rev-vdW-DF2 predicts that Sr substituting for Ca in BaCa in R-3m (1 in 16) has an average DOS within approximately ±0.4 eV of the Fermi level of 1.357 states/eV per atom. TASK predicts that a (111) film of Cs2ThI6 (about 14 Å thick (on the ordered crystal's own axes), with Cl for the outermost I) has an electron affinity of 1.7 eV.